First-principles data

We ran r²SCANh on ZnPa₂O₆ (P3̄1m) and found that its calculated E_g (direct) is 4.25 eV, its density is 8.20 g/cm^3 and its E_hull (compound itself excluded from the hull) is 301 meV/atom.

We ran r²SCAN on Bi8Cu7S15 (Pm) and found that its atomic volume is 23.4 Å^3/atom.

When a (101̄1) slab of LiSnN (P6₃mc) is calculated with r²SCAN+rVV10 (remark: may be polar), the γ_surf is 0.74 J/m2.

When CsCo3PtO8 (P63/mmc) is calculated with r²SCAN, the density is 5.08 g/cm^3, the E_hull (compound itself excluded from the hull) is 19 meV/atom, the cohesive energy E_c is 4.51 eV atom⁻¹ and the density of states at the Fermi level is 0.05 per eV per atom.

When CuNi₃Te₈ (P3̄m1) is calculated with r²SCAN+rVV10, the enthalpy of formation is -0.18 eV atom⁻¹.

We ran r²SCAN on Fe2Pt4Si (P4/mmm) and found that its density is 14.92 g/cm^3, its E_hull (compound itself excluded from the hull) is 27 meV/atom, its cohesive energy E_c is 5.74 eV atom⁻¹ and its density of states at the Fermi level is 0.41 per eV per atom.

We ran r²SCAN+rVV10 on a (213̄0) slab of wurtzite BeS and found that its γ_surf is 0.81 J/m2.

We ran HSE on CuInZrSe₂S (Pnma) and found that its calculated E_g (direct) is 0.76 eV and its calculated band-gap energy (incl. SOC) is 0.73 eV.

When a neutral Os vacancy in Er8Os5Cu3 (Pmm2) (Os-rich) is calculated with r²SCAN, the defect formation energy is 1.02 eV.

We ran r²SCAN on W₇Re₂ (I4/mmm) and found that its enthalpy of formation is 0.04 eV atom⁻¹.

When Mg₂PdTe₂ (I4̄2d) is calculated with r²SCAN+rVV10, the total magnetic moment per atom is 0.00 μ_B/atom.

We ran the study of a defect in HSE06 (on r²SCAN's structures) on substitutional F on the O site (F_O) in NdGeSbO₆ (P312) (remark: 4f levels left out) and found that its HSE06 donor transition level of the dopant below the conduction-band minimum is 1.11 eV, its acceptor transition level of the defect above the valence band maximum (HSE06) is 4.38 eV and its deepest defect transition level measured from the nearer of the VBM and CBM (HSE06) is 1.11 eV.

We ran r²SCAN on Ti3Ir2Au2 (I4/mmm) and found that its atomic volume is 15.9 Å^3/atom.

When Th3MnSi5 (P-62c) is calculated with r²SCAN, the enthalpy of formation is -0.63 eV atom⁻¹.

When Li6O2Te (Fm-3m) is calculated with HSE, the enthalpy of formation is -1.47 eV atom⁻¹.

We ran r²SCAN+rVV10 on In₁₁P₈Te₄ (P4̄2m) and found that its calculated band gap is 0.00 eV.

When LiGd₇Cu₁₅TaO₃₂ (P1) is calculated with r²SCAN+U, the atomic volume is 10.9 Å^3/atom.

We ran r²SCAN+rVV10 on PbBi₂O₄ (C2/m) and found that its atomic volume is 18.0 Å^3/atom.

We ran r²SCAN on a (010) slab of CsBaAu₃ (Cmcm) and found that its γ_surf is 0.07 J/m2.

When Co2O3 (C2/c) is calculated with r²SCAN+U+rVV10, the enthalpy of formation is -0.90 eV atom⁻¹.

When Ti₃SiB₄ (P6̄m2) is calculated with r²SCAN, the bulk modulus K is 211 GPa.

We ran r²SCAN on Sc₂Zr₅N₈ (R3̄m) and found that its density is 5.99 g/cm^3, its E_hull (compound itself excluded from the hull) is 107 meV/atom, its cohesive energy E_c is 6.84 eV atom⁻¹ and its density of states at the Fermi level is 0.12 per eV per atom.

We ran HSE on Tl₃Ga₅O₁₂ (P2₁) and found that its calculated E_g (direct) is 1.96 eV and its calculated band-gap energy (incl. SOC) is 1.93 eV.

We ran r²SCAN+rVV10 on Li3In3SiTe4Se4 (P2) and found that its bulk modulus K is 29 GPa.

When the (01-1) surface of Sr8Sn7AsO24 (P1) is calculated with r²SCAN, the γ_surf is 1.27 J/m2.

We ran r²SCAN+U on TiNbO3 (R-3) and found that its enthalpy of formation is -2.79 eV atom⁻¹.

When CuInSe2 (Pbam) is calculated with r²SCAN+rVV10, the density is 5.75 g/cm^3, the E_hull (compound itself excluded from the hull) is 17 meV/atom and the cohesive energy E_c is 3.57 eV atom⁻¹. Experimentally, CuInSe2 (I-42d) has a cohesive energy of 3.239 eV per atom (mass spectrometry). Experimentally, CuInSe2 (chalcopyrite, I-42d) has a density of 5.77 g/cm³.

When Cs₂ZnTe₂ (Ibam) is calculated with r²SCAN, the density is 4.49 g/cm^3, the E_hull (compound itself excluded from the hull) is -52 meV/atom and the cohesive energy E_c is 2.56 eV atom⁻¹.

We ran optB88-vdW on Er₉Zr₂Co₂Ni₆Bi₁₁ (C2) (remark: 4f moments left out) and found that its total magnetic moment per atom is 0.00 μ_B/atom.

When Sr₁₆Bi₇PdPtSc₇O₄₈ (P1̄) is calculated with r²SCAN, the density is 6.47 g/cm^3, the E_hull (compound itself excluded from the hull) is 7 meV/atom and the cohesive energy E_c is 5.28 eV atom⁻¹.

When PbSnTe₂ (R3̄m) is calculated with G0W0@r²SCAN, the bandgap calculated with G0W0 is 0.68 eV.

We ran r²SCAN on CsRb5BaBi4Zr4O18 (P2/m) and found that its elastic shear modulus is 33 GPa and its elastic modulus is 83 GPa.